Simulation summary

DFT (r2SCAN) predicts that Cu₂InSe₃ (Cc, No. 9) has a total magnetic moment per atom of 0.00 μB/atom.